DFT results

TiTaWAl in F-43m / SCAN+rVV10 / energy of formation: -0.2 eV/atom